First-principles data

a shorted capacitor of tetragonal (P4mm) BaTiO3 (001) between Rh-ended RhAl(001) electrodes (17 cation planes thick, ending in TiO2, CsCl-type RhAl strained to fit the film, abrupt single-domain model) was studied in r2SCAN+rVV10 (remark: the same calculation in HSE06 missed its lab check; the electrode is strained by up to 5.7%; carriers spilled into the film in r2SCAN+rVV10, so barriers and fields reflect a pinned band edge, not the interface), where its electron barrier Φ_e at the interface with negative bound polarization charge equals 0.24 eV, its electron injection barrier at the electrode to which the polarization points equals -0.26 eV, its Schottky barrier for holes Φ_Bp (P away from the contact) equals 1.97 eV and its p-type SBH (polarization into the interface) equals 2.47 eV.

The carbon–vacancy complex (CN–VN) in sinoite (disilicon dinitride oxide) (charge +3, spin 1/2, about C1 symmetry, nucleus: Si with 1 O at 1.56 Å, 1 N at 1.64 Å and 1 C at 1.75 Å, 1.75 Å from the atom with the most spin) was studied in r2SCAN on HSE06 geometries (remark: the isotropic part lacks core polarization), where its ²⁹Si a_iso equals 57.5 MHz and its silicon-29 dipolar hyperfine coupling constant (A∥ − A_iso)/2 equals -2.51 MHz.